r2SCAN+SOC run on monoclinic Ti5Se8 [C2/m] finished: density of states N(E) averaged over approximately E_F ± 0.4 eV = 0.656 states/eV per atom
PET-OMAD-S (machine-learned potential) run on tetragonal RuSrSi3 [I4mm], substitutional As impurity at the Si site (As_Si) (4-fold site), 1 in 27 finished: substitution energy = 0.00 eV